Simulation summary

| Formula | Symmetry | System | Method | Surface energy [J m⁻²] |
|---|---|---|---|---|
| B6Hf2Lu | R-3m | (10-11) slab | r2SCAN | 3.15 |
| CLa5Sb3 | P63/mcm | (21-30) slab | r2SCAN | 0.82 |